DFT results

Compound  Space group  Case  Theory  Remark  Result
In2Al3P5  I-4m2  at 1 GPa  r²SCAN  -  calculated smallest direct gap 1.744 eV
GaAl2BSb4  Pmm2  -  BEEF-vdW  doubtful: the gap is so narrow that the bands may be crossed or inverted  calculated band gap 0.05 eV
scheelite VScO₄  -  -  r²SCAN  -  elastic constant C33 238.5 GPa; elastic constant C44 50.04 GPa; Poisson's ratio (Hill average) 0.364; longitudinal speed of sound in a polycrystal 7.606 km/s; transverse speed of sound in a polycrystal 3.516 km/s; elastic Debye temperature 538.8 K
HfZrSnS6  R3  at 2 GPa  r2SCAN+D3(BJ)  -  lowest optical phonon at the zone centre (negative if imaginary) 52.25 cm⁻¹
Ca2Pd3Sn2  R3m  -  GGA-PBEsol  -  formation energy -0.72 eV per atom
Al₂In₃SbSe₆  C2/m, monoclinic  -  GGA-PBEsol  -  shear modulus (Hill average) 20.45 GPa; Young's modulus (Hill average) 53.84 GPa; Poisson's ratio (Hill average) 0.317; longitudinal speed of sound in a polycrystal 3.660 km/s; transverse speed of sound in a polycrystal 1.897 km/s; elastic Debye temperature 218.5 K
ZnAu₂  Cmc2₁, orthorhombic  in the Au₂Al lattice  r²SCAN  -  mean distance to the nearest neighbour 2.684 Å; mean distance from the Zn site to its 11 nearest neighbours 2.843 Å
Ti3S2O4  C2/m  -  HSE06+D3(BJ)  doubtful  electron effective mass 1.68 electron masses
AlPd₂Ta  P4/mmm, tetragonal  under biaxial strain of -1% in the (001) plane  r²SCAN  without LO-TO splitting  highest zone-center phonon 306 cm⁻¹
GaAl3N3As  P3m1  -1.6% biaxial strain in the (0001) plane  PET-OMAD-S (machine-learned potential)  -  energy relative to the unstrained cell 3.492 meV/atom; mean in-plane stress, positive in tension -2.042 GPa
Ba₄N₂HI  R-3m, rhombohedral  -  HSE  without LO-TO splitting  highest zone-center phonon 714 cm⁻¹
Mg₃BeO₄  I-42m, tetragonal  -  GGA-PBEsol  without LO-TO splitting  highest zone-center phonon 639 cm⁻¹
Nb₂Au₄TlKS₈  Pm, monoclinic  -  GGA-PBEsol  -  volume 26.0 Å³ per atom
CdPbSSe  R3m, rhombohedral  -  HSE  -  calculated band gap 1.23 eV
Sn₃NiSr  Fmm2, orthorhombic  -  HSE  -  density of states within about 0.4 eV of the Fermi level 0.300 states/eV per atom
ordered Mg₂Ta₀.₅Nb₀.₅N₃  Cm, monoclinic  under an applied pressure of 10 GPa  r²SCAN  -  calculated band gap 2.09 eV
Sc₂N  P6₃mc, hexagonal  -  BEEF-vdW  -  volume 16.2 Å³ per atom
MgRb₂I₄  I4/mmm, tetragonal  in the Cs₂MgI₄ lattice  r²SCAN  -  mean distance to the nearest neighbour 3.219 Å; mean distance from the Rb site to its 9 nearest neighbours 4.035 Å
Sc₂S  P-3m1, trigonal  -  PET-MAD-S 1.6 (machine-learned potential)  -  lowest optical phonon at the zone centre (negative if imaginary) 131.4 cm⁻¹
ordered Ga₀.₃₇₅Al₀.₆₂₅P  R3m, rhombohedral  -  r²SCAN  -  calculated smallest direct gap 2.385 eV
GaAlInB2N5  Cm  -0.8% biaxial strain in the (001) plane  r²SCAN  -  lowest optical phonon at the zone centre (negative if imaginary) 117.0 cm⁻¹; mean electronic relative permittivity 5.476; long-wavelength refractive index (mean over directions) 2.340
Zn₃NCl₂I  Pm, monoclinic  -  HSE  doubtful: it includes the strain energy of another functional's geometry  formation energy -0.69 eV per atom
NbLaBa₂O₆  R-3, rhombohedral  -  HSE  -  lattice constant a 6.137 Å; lattice constant c 14.77 Å; density 6.231 g/cm³; mean distance to the nearest neighbour 2.176 Å
MnCr₂  Cmcm, orthorhombic  under biaxial strain of -1.6% in the (010) plane  MEAM (force field)  -  volume 12.0 Å³ per atom